Computed values

At the PET-MAD-S 1.6 (machine-learned potential) level, antiperovskite Sc3AlC (space group Pm-3m) shows a formation energy per atom of -0.72 eV atom⁻¹.

At the BEEF-vdW level, CsCuTe (space group P63/mmc, #194) shows a formation energy per atom of -0.62 eV atom⁻¹.

According to HSE06 hybrid DFT, K2PbSe2 (space group P-3m1, #164) has a formation energy per atom of -0.86 eV atom⁻¹.

According to HSE06 hybrid DFT, AlIn3P2Sb2 (space group Cm, #8) has a formation energy per atom of -0.29 eV atom⁻¹.

At the DFT (PBEsol) level, Nb4GaSiN2 (space group P-6m2, #187) shows a formation energy per atom of -0.83 eV atom⁻¹.

According to HSE06 hybrid DFT, KCdSbBrCl5 (space group P1, #1) has a formation energy per atom of -1.24 eV atom⁻¹.

According to PBEsol+D3(BJ), Cu4Zn2Sn2Se7S (space group P1) (remark: doubtful: it includes the strain energy of another functional's geometry) has a formation energy per atom of -0.31 eV atom⁻¹.

According to SCAN, Cu2GaBTe3Se (space group P1, #1) (remark: doubtful: it includes the strain energy of another functional's geometry) has a formation energy per atom of -0.13 eV atom⁻¹.

At the optB86b-vdW level, Ba2Al3Ge (space group P-6m2, #187) (remark: doubtful: it includes the strain energy of another functional's geometry) shows a formation energy per atom of -0.39 eV atom⁻¹.

At the DFT (PBEsol) level, ZrTiAg (space group P4/nmm, #129) shows a formation energy per atom of -0.10 eV atom⁻¹.

At the OFR2 level, Sr2PtPd (space group Fm-3m, #225) shows a formation energy per atom of -0.60 eV atom⁻¹.

According to PET-MAD-S 1.6 (machine-learned potential), Ta3N (space group P-6m2) has a formation energy per atom of -0.53 eV atom⁻¹.

At the r2SCAN meta-GGA level, thallium indium sulfide (space group R3m, #160) shows a formation energy per atom of -0.70 eV atom⁻¹.

At the DFT-LDA level, SrAuIn2Ge (space group I4mm, #107) shows a formation energy per atom of -0.52 eV atom⁻¹.

At the r2SCAN meta-GGA level, KScO2 (space group R3m) shows a formation energy per atom of -3.03 eV atom⁻¹.

At the LAK level, Ba2SrCa (space group F-43m) shows a formation energy per atom of 0.01 eV atom⁻¹.

At the rev-vdW-DF2 level, CaIn2SiGe (space group C2/m, #12) (remark: doubtful: it includes the strain energy of another functional's geometry) shows a formation energy per atom of -0.21 eV atom⁻¹.

According to PET-OMat-S (machine-learned potential), Sr5CaAg4Li2 (space group C2/m, #12) has a formation energy per atom of -0.19 eV atom⁻¹.

At the r²SCAN+rVV10 level, Ag2MnGeS4 (space group I-4) shows a formation energy per atom of -0.57 eV atom⁻¹.

At the optB88-vdW level, Ti3Ru3Ir2RhAl3 (space group Imm2, #44) (remark: doubtful: it includes the strain energy of another functional's geometry) shows a formation energy per atom of -0.97 eV atom⁻¹.

According to r2SCAN meta-GGA, SnGe3O8 (space group P2/m, #10) has a formation energy per atom of -1.79 eV atom⁻¹.

According to r2SCAN meta-GGA, ScY3Ga2N6 (space group P3m1, #156) has a formation energy per atom of -1.26 eV atom⁻¹.

At the r2SCAN meta-GGA level, TiTaWRu (space group P4mm, #99) shows a formation energy per atom of -0.38 eV atom⁻¹.

According to HSE06 hybrid DFT, Na2K2SSe (space group P4mm, #99) has a formation energy per atom of -0.96 eV atom⁻¹.

According to DFT (PBEsol), Hg2SeTe (space group I-42d) has a formation energy per atom of -0.17 eV atom⁻¹.

At the DFT (PBEsol) level, Pd4GeSi (space group P4/mmm) shows a formation energy per atom of -0.57 eV atom⁻¹.

According to WC, AgSbS (space group Pmn21) (remark: doubtful: it includes the strain energy of another functional's geometry) has a formation energy per atom of -0.05 eV atom⁻¹.

According to DFT (PBEsol), Mg2Cd3HgS6 (space group P3m1, #156) has a formation energy per atom of -0.83 eV atom⁻¹.

According to r2SCAN meta-GGA, Hg4SeTe3 (space group R-3m) has a formation energy per atom of -0.06 eV atom⁻¹.

According to HSE06 hybrid DFT, MoCo3Si4 (space group R3, #146) has a formation energy per atom of -0.22 eV atom⁻¹.

At the DFT (PBEsol) level, SrRu2O6 (space group P-31m, #162) shows a formation energy per atom of -1.52 eV atom⁻¹.

According to r2SCAN meta-GGA, Ga5P2As2Sb (space group Imm2, #44) has a formation energy per atom of -0.40 eV atom⁻¹.